| Crystal | System | Theory | Remark | r(Ge–Br) (newly formed bond, product) [angstrom] |
|---|---|---|---|---|
| Ge(100)-(2×1), with one Br on each dimer atom | etch step (*Ge)GeBr3 → *GeBr + GeBr2(g) (GeBr2 leaving; once the site has reacted with 2 Br2), 1.28 nm² cell | r²SCAN+rVV10 | includes the strain of a crowded layer; may include the relief of strain in an etched pit; other bonds change too | 2.52 |